DFT results

[DFT-PBEsol] BaCdO2 (R-3m): hole effective mass m_h* harmonically averaged over directions = 0.892 m_0, c11 = 132.0 GPa, c12 = 101.3 GPa, c13 = 71.40 GPa, c33 = 149.4 GPa, c44 = 33.88 GPa